First-principles data

HSE06 gives CrF6Fr2Rb (Fm-3m) a computed band gap of 5.93 eV.